Simulation summary

hexagonal Lu3NiGa2Al3 (space group P-62m), keeping the Sc3NiGa2Al3 lattice by DFT-r2SCAN => electronic density of states near the Fermi level (within about 0.2 eV) 0.240 states/eV per atom
NbWMoSe6 (space group P3m1), on the lattice of NbWMoS6 by HSEsol+SOC => electronic density of states near the Fermi level (within about 0.2 eV) 0.232 states/eV per atom
trigonal Sc3TiSn2N2 (space group P3m1), (0001) in-plane biaxial strain of -1.6% by mBEEF => electronic density of states near the Fermi level (within about 0.2 eV) 0.373 states/eV per atom
monoclinic Ag2CdPbO4 (space group P2/m) by r2SCAN+rVV10 => electronic density of states near the Fermi level (within about 0.2 eV) 0.163 states/eV per atom
tetragonal Fe4CoPd2Ni (space group P4/mmm) by AM05 => electronic density of states near the Fermi level (within about 0.2 eV) 0.856 states/eV per atom, spin polarization near the Fermi level -53.14 %, largest atomic spin magnetic moment 2.677 μB
orthorhombic Co2PtPd (space group Pmmm) by DFT-PBEsol => electronic density of states near the Fermi level (within about 0.2 eV) 1.164 states/eV per atom, Fermi-surface average of vF 3.102 10⁵ m/s, spin polarization near the Fermi level -68.90 %, largest atomic spin magnetic moment 1.841 μB, magnetocrystalline anisotropy per atom (positive favours an easy axis over an easy plane) 0.428 meV/atom, volumetric magnetocrystalline anisotropy Kmc (positive for easy axis, negative for easy plane) 5.362 MJ/m³
rhombohedral HfTaV2O6 (space group R3) by DFT-r2SCAN (remark: not the ground state) => electronic density of states near the Fermi level (within about 0.2 eV) 0.137 states/eV per atom, spin polarization near the Fermi level -100 %, largest atomic spin magnetic moment 2.456 μB
orthorhombic Sr3C (space group Cmme), keeping the Ba3C lattice by HISS => electronic density of states near the Fermi level (within about 0.2 eV) 0.684 states/eV per atom
rhombohedral Bi2RuAlO6 (space group R-3), (0001) in-plane biaxial strain of +1.5% by revTPSS => electronic density of states near the Fermi level (within about 0.2 eV) 0.430 states/eV per atom, spin polarization near the Fermi level -96.68 %, largest atomic spin magnetic moment 0.728 μB
δ-Pd2Al3 (space group P-3m1), -2% uniaxial strain along [1-100] by DFT-r2SCAN => electronic density of states near the Fermi level (within about 0.2 eV) 0.213 states/eV per atom, energy difference ΔE with respect to the unstrained lattice 3.810 meV/atom, uniaxial stress σ (positive in tension) -3.869 GPa
Zr4ZnCdC2 (space group P-6m2) by WC => electronic density of states near the Fermi level (within about 0.2 eV) 0.745 states/eV per atom
tetragonal Y2Sc2O (space group P4/mmm), pressure: 6 GPa by rev-vdW-DF2 => electronic density of states near the Fermi level (within about 0.2 eV) 1.017 states/eV per atom
hexagonal InSH (space group P-6m2), keeping the ScSH lattice by TM => electronic density of states near the Fermi level (within about 0.2 eV) 0.267 states/eV per atom, Fermi-surface average of vF 5.116 10⁵ m/s
hexagonal Zr6AlGaP (space group P-6) by MS0 => electronic density of states near the Fermi level (within about 0.2 eV) 0.881 states/eV per atom
tetragonal ordered SrZn1.5Cd2.5 (space group P-4m2) by WC => electronic density of states near the Fermi level (within about 0.2 eV) 0.545 states/eV per atom
Pt4Ni (space group I4/mmm) by DFT (LDA) => electronic density of states near the Fermi level (within about 0.2 eV) 1.718 states/eV per atom, largest atomic spin magnetic moment 0.355 μB
orthorhombic SrAu2Ga2 (space group Fddd), keeping the SrRh2Ga2 lattice by DFT-HSE06 => electronic density of states near the Fermi level (within about 0.2 eV) 0.384 states/eV per atom
hexagonal TaNiGa (space group P-62m) by MN15-L => electronic density of states near the Fermi level (within about 0.2 eV) 0.444 states/eV per atom
gamma-MoC (space group P-6m2) by DFT-HSE06 => electronic density of states near the Fermi level (within about 0.2 eV) 0.144 states/eV per atom
tetragonal Y2RePt3Si4 (space group P-4m2), (001) in-plane biaxial strain of +3% by DFT (LDA) => electronic density of states near the Fermi level (within about 0.2 eV) 0.387 states/eV per atom
Al (space group Pm-3n) by DFT (LDA) => electronic density of states near the Fermi level (within about 0.2 eV) 0.391 states/eV per atom
tetragonal Nb6MoPd (space group I4/mmm), (110) in-plane biaxial strain of -1% by DFT-PBEsol => electronic density of states near the Fermi level (within about 0.2 eV) 0.771 states/eV per atom, energy difference ΔE with respect to the unstrained lattice 3.128 meV/atom, half-trace of the in-plane stress tensor (compression negative) -2.709 GPa
orthorhombic Pd4NiCuSn2 (space group Pmmm) by DFT-HSE06 => electronic density of states near the Fermi level (within about 0.2 eV) 0.299 states/eV per atom
V4ZnAlC2 (space group P-6m2), +3% uniaxial strain along [1-100], other dimensions held by DFT-HSE06 => electronic density of states near the Fermi level (within about 0.2 eV) 0.391 states/eV per atom, energy difference ΔE with respect to the unstrained lattice 10.63 meV/atom, uniaxial stress σ (positive in tension) 9.989 GPa